Calculated properties

Zr₅Pt₄Au in P4/mmm by r2SCAN meta-GGA (remark: doubtful: the cell is unstable against strain in DFT) -> elastic stiffness c11 134.9 GPa, elastic stiffness c12 160.5 GPa, elastic stiffness c13 165.8 GPa, elastic stiffness c33 265.9 GPa, elastic stiffness c44 82.52 GPa
ScAuHg in P4/mmm, using the ScAuAg cell parameters by r2SCAN meta-GGA -> D(E) averaged from about 0.2 eV below to about 0.2 eV above EF 0.423 states/eV per atom, Hill-averaged shear modulus GH 39.69 GPa, E_Hill 109.1 GPa, elastic stiffness c11 164.5 GPa, elastic stiffness c12 142.5 GPa, elastic stiffness c13 120.2 GPa